Computed values

Compound & Case & Functional & Remark & Result \\
\hline
BOC(CH3)(CHC(CH3)(O))* → acac* + B* on the Rh(100) surface & acac: acetylacetonate & optB88-vdW//rev-vdW-DF2 & the same calculation in rev-vdW-DF2 missed its lab check & E_a from the adsorbed reactant 1.16 eV \\
N2O(ads) → NO(ads) + N(ads) on Ru(0001) with 1.3 nm⁻² of preadsorbed hexafluoroacetylacetonate & 1.59 nm² cell, hfac: hexafluoroacetylacetonate & RPBE//rev-vdW-DF2 & - & E_a from the adsorbed reactant 0.08 eV; E_a of the reverse step, with the products adsorbed apart as the reference 2.45 eV; E_TS − E(gas-phase reactant) -0.03 eV \\
scission of surface-bound CH3C into surface-bound CH3 and a carbon adatom on the Al termination of NiAl(100) & - & RPBE//rev-vdW-DF2 & - & E_a from the adsorbed reactant 1.63 eV \\
decomposition of adsorbed Ir(CH2CH)(C2H4) to adsorbed Ir(CH2CH) and adsorbed C2H4 on the Ir(100) surface & - & RPBE//rev-vdW-DF2 & the saddle is mainly another motion than the bond's breaking & E_a from the adsorbed reactant 0.99 eV \\
reaction ScCp2Cl* → Sc(cyclo[CCHCHCHCH])CpCl* + H* on Al/Sc-terminated Al3Sc(111) precovered with 2.5 (Cp) per nm² & lateral cell area: 2.03 nm² & rev-vdW-DF2 & this method missed its lab check on clean surfaces' barriers; an adsorbed state may be short-lived; the surface itself rearranges & E_a from the adsorbed reactant 1.19 eV \\
surface reaction CH3CHNCH3_ads → CH3CNCH3_ads + H_ads on CoSi2(110), Co/Si termination & - & RPBE//rev-vdW-DF2 & - & E_a from the adsorbed reactant 0.34 eV; E_TS − E(gas-phase reactant) -0.27 eV \\
the reaction AlH3(N(CH3)3)* → AlH2(N(CH3)3)* + H* on Al-terminated θ-CuAl2(001) precovered with 2.2 Me-amd per nm² & 1.83 nm² cell, Me-amd: N,N'-dimethylacetamidinate & RPBE//rev-vdW-DF2 & the layer has a lower arrangement that the search missed; the layer rearranges into a higher form than its reference, and a lower one may exist; the reactant is unbound in this method, so this means little & E_a from the adsorbed reactant 0.44 eV \\
surface reaction C2H5* → CH3CH* + H* over η2-CuAl(001) (Al/Cu termination, b < c < a setting) & - & rev-vdW-DF2 & this method missed its lab check & E_a from the adsorbed reactant 1.71 eV \\
the reaction SiF3* → SiF2* + F* on Mo/Si-terminated tetragonal MoSi2(110) & - & optB88-vdW//rev-vdW-DF2 & the same calculation in rev-vdW-DF2 missed its lab check & E_a from the adsorbed reactant 0.73 eV \\
reaction IrCl(CO)3* → IrCl(CO)2* + CO* on Si-terminated IrSi(011) (axes b < a < c) precovered with 7.6 Cl per nm² & lateral cell area: 1.57 nm² & optB88-vdW//rev-vdW-DF2 & the same calculation in rev-vdW-DF2 missed its lab check on clean surfaces' barriers; a bond is so stretched that an adsorbate may be little more than its pieces; the layer rearranges into a higher form than its reference, and a lower one may exist; an adsorbed state may be short-lived; it may split as it lands & E_a from the adsorbed reactant 0.52 eV \\
Mo(321) surface reaction Mo(cyclo[CCHCHCHCHCH])* → Mo* + cyclo[CCHCHCHCHCH]* in the presence of 7.2 C per nm² & lateral cell area: 1.11 nm² & r²SCAN+rVV10//rev-vdW-DF2 & the same calculation in rev-vdW-DF2 missed its lab check on clean surfaces' barriers; the surface itself rearranges; the layer rearranges into a higher form than its reference, and a lower one may exist; the barrier may be far too high, as the path may not begin at the reactant's lowest pose & E_a from the adsorbed reactant 1.79 eV \\
reaction Hf(N(CH3)2)3(NH3)(Cp)* → Hf(HN(CH3)2)(N(CH3)2)2(NH2)(Cp)* on Hf/N-terminated HfN(100) & - & rev-vdW-DF2 & this method missed its lab check; a much lower path may exist & E_a from the adsorbed reactant 1.72 eV \\
the reaction SiHC(CH3)(NCH3)2* → Me-amd* + SiH* on Ni/Si-terminated NiSi(010) (axes b < a < c) & Me-amd: N,N'-dimethylacetamidinate & RPBE//rev-vdW-DF2 & - & E_a from the adsorbed reactant 0.32 eV \\
dissociation of CoH(PF3)4* into CoH(PF3)3* and PF3* on the Co/Si-terminated CoSi(100) surface precovered with 15.4 Si atoms per nm² & lateral cell area: 1.56 nm² & optB88-vdW//rev-vdW-DF2 & the same calculation in rev-vdW-DF2 missed its lab check on clean surfaces' barriers; the layer is metastable; a lower path, on which other bonds change too, may exist & E_a from the adsorbed reactant 1.42 eV; E_a of the reverse step, with the products adsorbed apart as the reference 1.92 eV; E_TS − E(gas-phase reactant) 0.53 eV \\
reaction RuCp2* → Ru(cyclo[CCHCHCHCH])(Cp)* + H* on Al-terminated RuAl(100) precovered with 6.2 CH3 per nm² & lateral cell area: 1.61 nm² & optB88-vdW//rev-vdW-DF2 & the same calculation in rev-vdW-DF2 missed its lab check on clean surfaces' barriers & E_a from the adsorbed reactant 1.56 eV; E_TS − E(gas-phase reactant) 0.75 eV; ΔΔE_TS (covered − clean, each vs. gas phase) 0.38 eV \\
SiH3CH3* dissociation to CH3* and SiH3* on the Si-terminated NiSi2(111) surface at a precoverage of 15.6 Ni nm⁻² & lateral cell area: 1.15 nm² & optB88-vdW//rev-vdW-DF2 & the same calculation in rev-vdW-DF2 missed its lab check on clean surfaces' barriers & E_a from the adsorbed reactant 0.85 eV; E_a of the reverse step, with the products adsorbed apart as the reference 0.53 eV; E_TS − E(gas-phase reactant) -0.54 eV \\
the reaction Ni(CH2CHCH2)(Cp)* → Ni(CH2CCH2)(Cp)* + H* on Ni-terminated δ-Ni2Si(100) (axes b < a < c) precovered with 4.8 I per nm² & 1.05 nm² cell & optB88-vdW//rev-vdW-DF2 & the same calculation in rev-vdW-DF2 missed its lab check on clean surfaces' barriers; the barrier may be too high, as the path starts above the reactants' lowest state; the layer rearranges into a higher form than its reference, and a lower one may exist; a lower path may have been missed & E_a from the adsorbed reactant 1.26 eV \\
decomposition of CH2N* to HCN* + H* on Ru/Si-terminated RuSi(110) in the CsCl structure type, preloaded with 14.4 Si/nm² & lateral cell area: 0.97 nm² & r²SCAN+rVV10//rev-vdW-DF2 & the same calculation in rev-vdW-DF2 missed its lab check on clean surfaces' barriers & E_a from the adsorbed reactant 2.17 eV; ΔΔE_TS (covered − clean, each vs. gas phase) 0.04 eV \\
PF2(ads) → PF(ads) + F(ads) on Si-terminated Mo5Si3(110) & - & RPBE//rev-vdW-DF2 & - & E_a from the adsorbed reactant 0.93 eV \\
the reaction Ti(CH3)2(Cp)* → Ti(CH3)(Cp)* + CH3* on Si/Ti-terminated C54-TiSi2(131) (axes a < b < c) & - & RPBE//rev-vdW-DF2 & - & E_a from the adsorbed reactant 0.05 eV \\
reaction Ta((CH3)3CN)(N(CH3)2)2(NH2)* → Ta((CH3)3CN)(N(CH3)2)(NH2)* + N(CH3)2* on N-terminated ε-TaN(10-11) & - & RPBE//rev-vdW-DF2 & - & E_a from the adsorbed reactant 0.29 eV \\
AlClF2* → AlF2* + Cl* on D0₂₃-ZrAl3(110), Al-terminated & - & r²SCAN+rVV10//rev-vdW-DF2 & the same calculation in rev-vdW-DF2 missed its lab check & E_a from the adsorbed reactant 0.37 eV; E_TS − E(gas-phase reactant) -2.19 eV \\